First-principles data

Task: estimate the ωB97X-D3(BJ) result for the prereaction complex for the ligand exchange RhCl(PF3)2(g) + SiH2I2(g) → RhI(PF3)2(g) + SiH2ClI(g) (singlet state).
Answer: separation of the silicon and chlorine atoms between which the reaction forms a bond 2.94 Å and silicon-chlorine bond order from Mayer analysis for the bond that the reaction forms 0.19

Q: What does ωB97X-D3(BJ) give for the gas-phase silyl-transfer TS leading from the reactants PtCl2(CO)2 and Si2Cl6 to the products Pt(SiCl3)Cl(CO)2 and SiCl4 (singlet pathway)?
A: The forming Si–Cl bond length is 2.14 Å and the MBO(Si···Cl) for the bond being formed is 0.86.

Q: What does ωB97X-D3(BJ) give for the gas-phase protolysis SiCl(CH3)2(N(CH3)2) + HCl → SiCl2(CH3)(N(CH3)2) + CH4?
A: The Si-Cl distance (new bond, first product) is 2.07 Å, the MBO(Si–Cl) for the new bond in the first product is 1.16, the Hirshfeld charge of Si in the first product is 0.39 e, the length of the new hydrogen–carbon bond in the second reaction product is 1.10 Å and the Mayer bond order of the second product's new hydrogen–carbon bond is 1.00.

Task: estimate the ωB97X-D3(BJ) result for the gas-phase oxidative addition RhH(PF3)3 + SiH2Cl2 → RhH(SiH2Cl)Cl(PF3)3 (remark: the path may end in a higher isomer of the product).
Answer: Si···Cl distance for the cleaved bond in the product 4.76 Å, Si–Cl Mayer bond order in the product (broken bond) 0.07, distance between the newly bonded Rh and Si atoms in the product 2.33 Å, MBO(Rh–Si) for the new bond in the product 0.91, distance between the newly bonded Rh and Cl atoms in the product 2.43 Å and MBO(Rh–Cl) for the new bond in the product 0.79

Task: estimate the ωB97X-D3(BJ) result for an intermediate of the gas-phase addition Ta((CH3)3CN)(N(CH3)2)3 + SiH2Cl2 → Ta(SiH2ClNC(CH3)3)(N(CH3)2)3Cl (singlet, with both the old and the new bonds).
Answer: r(Si–Cl) of the scissile bond 2.15 Å, Si-Cl MBO (bond broken on reaction) 0.83, separation of the tantalum and chlorine atoms between which the reaction forms a bond 2.67 Å, tantalum-chlorine bond order from Mayer analysis for the bond that the reaction forms 0.40, separation of the silicon and nitrogen atoms between which the reaction forms a bond 1.92 Å and silicon-nitrogen bond order from Mayer analysis for the bond that the reaction forms 0.73

Q: What does ωB97X-D3(BJ) give for the gas-phase ligand exchange SiH3N(CH3)2 + TiCl4 → SiH2ClN(CH3)2 + TiHCl3?
A: The Si-Cl distance (new bond, first product) is 2.07 Å, the MBO(Si–Cl) for the new bond in the first product is 1.11, the Hirshfeld charge of Si in the first product is 0.36 e, the length of the new titanium–hydrogen bond in the second reaction product is 1.65 Å, the Mayer bond order of the second product's new titanium–hydrogen bond is 0.97 and the Hirshfeld (stockholder) charge on the second product's Ti atom is 0.44 e.

Task: estimate the ωB97X-D3(BJ) result for the SiH2Cl2 + HBr → SiH2BrCl + HCl TS (protolysis, gas phase) (singlet pathway).
Answer: breaking silicon–chlorine bond distance 2.37 Å, MBO of the breaking Si–Cl bond 0.61, breaking hydrogen–bromine bond distance 2.04 Å, MBO of the breaking H–Br bond 0.19, forming Si–Br bond length 2.50 Å and MBO(Si···Br) for the bond being formed 0.74

Task: estimate the ωB97X-D3(BJ) result for the NbH2Cl3 + SiH4 → NbH3Cl2 + SiH3Cl ligand-exchange transition state in the gas phase (singlet pathway).
Answer: forming Si–Cl bond length 2.25 Å and MBO(Si···Cl) for the bond being formed 0.71